Computed values

crystal & symmetry & method & remark & E_f [eV/atom] \\
\hline
Sn₃Ge₃S₂Se₂Te₂ & Cm & MACE-MPA-0 (machine-learned potential) & - & -0.26 \\
TiPt₃S₆Se₂ & P3m1 & HSE06+D3(BJ) & - & -0.75 \\
GaAl₃N₂Sb₂ & P3m1 & r2SCAN & - & -0.28 \\
Pb₃Sn₂Se₄Te & R3m & LDA & - & -0.43 \\
ScGaO₃ & Pcca & r²SCAN+D3(BJ)-ATM & - & -2.92 \\
Sr₂PdPtGe₆ & Amm2 & LDA & - & -0.67 \\
RbK₃AuICl₂ & Pm & SOGGA & doubtful: it includes the strain energy of another functional's geometry & -1.32 \\
Co₂Al₂Ge & P-3m1 & r2SCAN & - & -0.32 \\
Al₅PAs₄ & I-4 & r2SCAN & - & -0.65 \\
Ge₃C & P3m1 & r2SCAN & - & 0.57 \\
TaW₃Ru₂ & Cmm2 & PBEsol & - & 0.12 \\
Ba₂SnPbO₆ & R3 & TM & - & -2.05 \\
Li4SSe & R-3m & BLYP+D3 & doubtful: it includes the strain energy of another functional's geometry & -1.60 \\
MgCd₃S₂Te₂ & Cm & r²SCAN+D3(BJ) & doubtful: it includes the strain energy of another functional's geometry & -0.83 \\
RuPtP & F-43m & HSE06 & - & -0.66 \\
NbW₂CN₂ & Cm & optB86b-vdW & doubtful: it includes the strain energy of another functional's geometry & -0.69 \\
Al₈P₃As₄Sb & Pm & r2SCAN & - & -0.60 \\
CdPb₃SSeTe₂ & Cm & vdW-DF2 & - & -0.52 \\
TlInPd2F6 & Fm-3m & SevenNet-0 (machine-learned potential) & - & -1.35 \\
La2InFeO6 & R-3 & HSE06 & not the ground state & -2.62 \\
CsAlC₂O₆ & R-3 & SevenNet-0 (machine-learned potential) & - & -1.97 \\
MgGa₂PbN₄ & I-42m & vdW-DF-cx & doubtful: it includes the strain energy of another functional's geometry & -0.39 \\
BeZn₄Se₄Te & Cm & PET-OMAD-S (machine-learned potential) & - & -0.62 \\
Ta2RuAl3 & R-3m & N12 & - & -0.44 \\